{"compound": "clean In0.5Ga0.5As(110) surface", "system": "etch step CH2F2(g) → CH2F (on 1 As) + F (on 1 Ga) (CH2F2 breaking its C-F bond), cell area 1.46 nm²", "method": "rev-vdW-DF2//r2SCAN+rVV10", "remark": "not checked against measurements; the alloy is an ordered stand-in", "adsorption energy before reaction (negative if bound) [eV]": -0.30, "reaction energy (from the separated reactants to the product) [eV]": -0.88}
{"compound": "α-cristobalite SiO2(101) with a single-silanol density of 4.9 nm⁻²", "system": "reaction O-H* + ZrCp(NMe2)3 → O-Zr(NMe2)3* + CpH (first ligand exchange), cell area 1.63 nm²", "method": "HSE06-D3(BJ)//r2SCAN+rVV10", "remark": "not checked against measurements", "adsorption energy before reaction (negative if bound) [eV]": -1.14, "reaction energy (from the separated reactants to the separated products, at the best site found) [eV]": -1.02}
{"compound": "hydrogen-terminated silicon (110) with one Si-H bond per top-layer atom", "system": "etch step (*Si)(*SiH)Si(OH)2 + H2O(g) → (*Si)Si(OH)3 + *SiH2 (H2O breaking the Si-Si chain bond; once the site has reacted with 1 H2O), cell area 1.25 nm²", "method": "r2SCAN+rVV10", "remark": "not checked against measurements", "adsorption energy before reaction (negative if bound) [eV]": -0.49, "reaction energy (from the separated reactants to the product) [eV]": -0.34}
{"compound": "clean GaP(110)", "system": "etch step COF2(g) → COF (on 1 P) + F (on 1 Ga) (COF2 breaking its C-F bond), 1.25 nm² supercell", "method": "rev-vdW-DF2//r2SCAN+rVV10", "remark": "not checked against measurements; the adsorbed state is a chemically bound adduct; the path starts from an adduct", "adsorption energy before reaction (negative if bound) [eV]": -0.67}
{"compound": "clean InP(111)A-2×2", "system": "reaction PH2C(CH3)3(g) → PHC(CH3)3* + H* (dissociative adsorption; PHC(CH3)3 goes to the In atom and H to the P atom) at two bonded surface atoms (bare In and bare P), 1.80 nm² cell", "method": "r2SCAN+rVV10", "remark": "not checked against measurements", "adsorption energy before reaction (negative if bound) [eV]": -0.84, "reaction energy (from the separated reactants to the product) [eV]": -0.71}
{"compound": "amorphous GaF3 (a-GaF3)", "system": "ligand transfer F* + SiHCl(CH3)2 → Cl* + SiHF(CH3)2, which hands Cl to a top Ga atom (originally bonded to 5 F), 1.39 nm² supercell", "method": "r2SCAN+rVV10", "remark": "not checked against measurements; one site of one small amorphous model", "adsorption energy before reaction (negative if bound) [eV]": -0.65, "reaction energy (from the separated reactants to the separated products) [eV]": -0.75, "reaction energy (from the separated reactants to the adsorbed products, before desorption) [eV]": -1.31, "desorption energy of the gaseous product [eV]": 0.56}
{"compound": "Ge(100)-(2×1) with each dimer carrying OH on one atom and H on the other, OH always on the same side of the row", "system": "reaction O-H* + AlMe2(OiPr) → O-AlMe(OiPr)* + CH4 (first ligand exchange), 1.28 nm² supercell", "method": "RPBE//r2SCAN+rVV10", "remark": "not checked against measurements", "adsorption energy before reaction (negative if bound) [eV]": -0.35, "reaction energy (from the separated reactants to the separated products) [eV]": -1.19, "reaction energy (from the separated reactants to the separated products, at the best site found) [eV]": -1.72, "reaction energy (from the separated reactants to the adsorbed products, before desorption) [eV]": -1.02, "desorption energy of the gaseous product [eV]": -0.16}
{"compound": "bare rutile TiO2(110)", "system": "reaction InMe3 → InMe2* + Me* (dissociative adsorption), 1.15 nm² supercell", "method": "HSE06-D3(BJ)//r2SCAN+rVV10", "remark": "not checked against measurements; sensitive to the slab's thickness", "adsorption energy before reaction (negative if bound) [eV]": -1.17, "reaction energy (from the separated reactants to the product) [eV]": -1.46, "reaction energy (from the separated reactants to the product, at the best site found) [eV]": -1.78}
{"compound": "bare m-ZrO2(-111)", "system": "etch step SF4(g) → F (on 1 Zr) + SF3 (on 1 O and 2 Zr) (SF4 breaking its S-F bond), cell area 1.33 nm²", "method": "rev-vdW-DF2//r2SCAN+rVV10", "remark": "not checked against measurements", "adsorption energy before reaction (negative if bound) [eV]": -0.83, "reaction energy (from the separated reactants to the product) [eV]": -2.71}
{"compound": "otherwise clean GaN(10-10), strained by +1.5% in its plane", "system": "reaction NH3(g) + CH3* → NH2* + CH4(g) (exchange with a surface group; the molecule's H atom bonds to the surface group's C atom, and the rest of the molecule stays on the surface) at a surface Ga atom, a neighbouring N bears H, 1.35 nm² cell", "method": "rev-vdW-DF2//r2SCAN+rVV10", "remark": "not checked against measurements", "adsorption energy before reaction (negative if bound) [eV]": -1.48, "reaction energy (from the separated reactants to the separated products) [eV]": -0.42, "reaction energy (from the separated reactants to the adsorbed products, before desorption) [eV]": -0.16}
{"compound": "Re(0001) surface, no adsorbates or surface termination groups", "system": "reaction CoCp(CO)2 → Co(C5H5)(CO)* + CO* (dissociative adsorption), 1.05 nm² supercell", "method": "rev-vdW-DF2//r2SCAN+rVV10", "remark": "not checked against measurements", "adsorption energy before reaction (negative if bound) [eV]": -3.40, "reaction energy (from the separated reactants to the product) [eV]": -3.67, "reaction energy (from the separated reactants to the product, at the best site found) [eV]": -3.77}
{"compound": "bare β-Si3N4(0001)", "system": "reaction SiH2(NEt2)2 → SiH2(NEt2)* + NEt2* (dissociative adsorption), 1.50 nm² cell", "method": "RPBE//r2SCAN+rVV10", "remark": "not checked against measurements; that state lies past the path's highest saddle", "adsorption energy before reaction (negative if bound) [eV]": -1.74}
{"compound": "Co(0001) surface, no adsorbates or surface termination groups", "system": "reaction GaMe3 → GaMe2* + Me* (dissociative adsorption), 0.84 nm² supercell", "method": "rev-vdW-DF2//r2SCAN+rVV10", "remark": "not checked against measurements", "adsorption energy before reaction (negative if bound) [eV]": -0.93, "reaction energy (from the separated reactants to the product) [eV]": -1.75, "reaction energy (from the separated reactants to the product, at the best site found) [eV]": -1.79}
{"compound": "hydroxylated α-Al2O3(0001) with 15.3 bridging OH/nm²", "system": "reaction O-H* + Sb(OEt)3 → O-Sb(OEt)2* + EtOH (first ligand exchange), 1.37 nm² supercell", "method": "RPBE//r2SCAN+rVV10", "remark": "not checked against measurements", "adsorption energy before reaction (negative if bound) [eV]": 0.22, "reaction energy (from the separated reactants to the separated products) [eV]": 0.42, "reaction energy (from the separated reactants to the separated products, at the best site found) [eV]": 0.15, "reaction energy (from the separated reactants to the adsorbed products, before desorption) [eV]": 1.02, "desorption energy of the gaseous product [eV]": -0.60}
{"compound": "clean GaAs (110) facet", "system": "reaction AsH3(g) → AsH2* + H* (dissociative adsorption; AsH2 goes to the In atom and H to the As atom) at two bonded surface atoms (bare In and bare As), 1.35 nm² supercell", "method": "rev-vdW-DF2//r2SCAN+rVV10", "remark": "not checked against measurements", "adsorption energy before reaction (negative if bound) [eV]": -0.48, "reaction energy (from the separated reactants to the product) [eV]": -0.55}
{"compound": "ZnF2 (110)", "system": "ligand transfer F* + SiHCl(CH3)2 → H* + SiFCl(CH3)2, which hands H to a top Zn atom (originally bonded to 5 F), 1.65 nm² supercell", "method": "HSE06-D3(BJ)//r2SCAN+rVV10", "remark": "not checked against measurements", "adsorption energy before reaction (negative if bound) [eV]": -1.06, "reaction energy (from the separated reactants to the separated products) [eV]": -0.07, "reaction energy (from the separated reactants to the adsorbed products, before desorption) [eV]": -1.14, "desorption energy of the gaseous product [eV]": 1.08}
{"compound": "clean InAs (110) facet", "system": "reaction H2O(g) → OH* + H* (dissociative adsorption; OH goes to the In atom and H to the As atom) at two bonded surface atoms (bare In and bare As), 1.57 nm² supercell", "method": "RPBE//r2SCAN+rVV10", "remark": "not checked against measurements", "adsorption energy before reaction (negative if bound) [eV]": -0.40, "reaction energy (from the separated reactants to the product) [eV]": 0.65}
{"compound": "4H-SiC(000-1) surface covered with H atoms", "system": "reaction CH4(g) + H* → CH3* + H2(g) (exchange with a surface group; the two bonds swap partners) at a surface C atom, cell area 0.98 nm²", "method": "RPBE//r2SCAN+rVV10", "remark": "not checked against measurements", "adsorption energy before reaction (negative if bound) [eV]": 0.05, "reaction energy (from the separated reactants to the separated products) [eV]": 1.11, "reaction energy (from the separated reactants to the adsorbed products, before desorption) [eV]": 1.13, "desorption energy of the gaseous product [eV]": -0.01}
{"compound": "β-ZrF4 (100) surface", "system": "ligand transfer F* + SOCl2 → Cl* + SOFCl, which hands Cl to a top Zr atom (originally bonded to 6 F), 1.54 nm² supercell", "method": "r2SCAN+rVV10", "remark": "not checked against measurements", "adsorption energy before reaction (negative if bound) [eV]": -1.08, "reaction energy (from the separated reactants to the separated products) [eV]": 0.20, "reaction energy (from the separated reactants to the adsorbed products, before desorption) [eV]": -0.25, "desorption energy of the gaseous product [eV]": 0.45}
{"compound": "clean RuAl(110)", "system": "etch step CF4(g) → CF3 (on 2 Ru) + F (on 1 Al and 1 Ru) (CF4 breaking its C-F bond), 1.00 nm² supercell", "method": "RPBE//r2SCAN+rVV10", "remark": "not checked against measurements; its electronic state is in doubt; r2SCAN+rVV10's magnetism here may be an artefact", "adsorption energy before reaction (negative if bound) [eV]": 0.15, "reaction energy (from the separated reactants to the product) [eV]": -0.31}
{"compound": "Pt(111) surface, no adsorbates or surface termination groups", "system": "reaction Pt(MeCp)Me3 → C9H15Pt* + H* (dissociative adsorption), 1.07 nm² supercell", "method": "rev-vdW-DF2//r2SCAN+rVV10", "remark": "not checked against measurements; a more strongly bound state lies off this path; its electronic state is in doubt", "adsorption energy before reaction (negative if bound) [eV]": -1.18}
{"compound": "hydroxylated hexagonal La2O3(0001), with 10.0 OH per nm²", "system": "etch step HF(g) → F (on 1 La) + H (on 1 OH), with the surface's La-O parted (HF splitting its H-F bond, starting over La and O), cell area 1.20 nm²", "method": "HSE06-D3(BJ)//r2SCAN+rVV10", "remark": "not checked against measurements; the surface has many forms, and lower ones may exist; the surface is metastable, as it has a lower form", "adsorption energy before reaction (negative if bound) [eV]": -0.72, "reaction energy (from the separated reactants to the product) [eV]": -1.11}
{"compound": "bare C-type (bixbyite) In2O3(111)", "system": "etch step Br2(g) → Br (on 1 O) + Br (on 2 In) (Br2 breaking its Br-Br bond), cell area 1.78 nm²", "method": "rev-vdW-DF2//r2SCAN+rVV10", "remark": "not checked against measurements", "adsorption energy before reaction (negative if bound) [eV]": -0.80, "reaction energy (from the separated reactants to the product) [eV]": -1.31}
{"compound": "bare Ti(0001)", "system": "reaction N2H4 → NHNH2* + H* (dissociative adsorption), 1.19 nm² cell", "method": "rev-vdW-DF2//r2SCAN+rVV10", "remark": "not checked against measurements; its electronic state is in doubt; may bind too weakly, as it quenches the slab's magnetism in r2SCAN+rVV10; r2SCAN+rVV10's magnetism here may be an artefact", "adsorption energy before reaction (negative if bound) [eV]": -1.64}